Simulation summary

rVV10 gives hafnium triselenide [P2_1/m, #11] (remark: doubtful: the gap is so narrow that the bands may be crossed or inverted) a calculated minimum direct band gap of 0.434 eV.
r2SCAN+D3(BJ)-ATM gives cadmium orthosilicate [I-42m, #121] a static dielectric constant κ of 7.
DFT (r2SCAN) predicts that Cd4ZnTe5 [Imm2] (remark: without LO-TO splitting) has a top zone-centre optical mode of 172 cm^-1.
DFT (r2SCAN) predicts that Ag2HgPbSTe3 [Cm, #8] has a crystallographic density D_x of 6.692 g/cm³, a ⟨d_NN⟩ of 2.639 Å, an a-axis length of 8.918 Å, a cell length b of 9.110 Å, a c-axis lattice parameter of 7.726 Å and a lattice parameter β (conventional cell) of 124.8 degrees.
DFT (PBEsol) gives Cd2Sn2P3Sb [C2] (+4.5% biaxial strain in the (010) plane) (remark: without LO-TO splitting) a top zone-centre optical mode of 300 cm^-1.
SCAN predicts that B2PBi [R3m, #160] (remark: doubtful: the gap is so narrow that the bands may be crossed or inverted) has a calculated energy band gap of 0.1 eV.
rSCAN predicts that VPd2Au [P4/mmm, #123] (uniaxially strained by -0.75% along [100]) has a D(E) averaged from about 0.2 eV below to about 0.2 eV above E_F of 0.835 states/eV per atom and a mean carrier speed at the Fermi energy of 4.317 10⁵ m/s.
hybrid DFT (HSE06) gives Mo3S2Te4 [P3m1] a calculated energy band gap of 0.0 eV.
PET-OMAD-S (machine-learned potential) gives CuHf3N4 [Pm-3m, #221] (remark: without LO-TO splitting) a top zone-centre optical mode of 557 cm^-1.
DFT (PBEsol) predicts that LaTiC [Pmmn] has a calculated energy band gap of 0.0 eV.
B3LYP predicts that defect chalcopyrite manganese selenogallate (-3.6% isotropic strain within the (001) plane) has a minimum optical phonon frequency ω_min at the Γ point (imaginary modes negative) of 76.04 cm^-1.
PET-OMat-S (machine-learned potential) predicts that Y2Pt2In [Immm, #71] has an incompressibility of 102 GPa.